Computed values

formula  symmetry  theory  formation enthalpy [eV/atom]
Ir6Fe3Ni5  Amm2  PET-OMat-S (machine-learned potential)  -0.01